Simulation summary

| crystal | case | theory | minimum Al–Al bond length [angstrom] | longest Al–Al bond [angstrom] | length of the Al-Cl bond to the adsorbed species [angstrom] | length of the Al-Ti bond to the adsorbed species [angstrom] |
|---|---|---|---|---|---|---|
| clean Al(111) surface | surface Al atom (bonded to 6 Al, and to Cl and Ti of the adsorbate; 0.3 Å above the adsorbate-free surface's top heavy atom; one of 2 alike) beside intact adsorbed TiCl4, coverage 0.91 × 10¹⁴ cm⁻² | r2SCAN+rVV10 | 2.81 | 2.89 | 2.30 | 3.04 |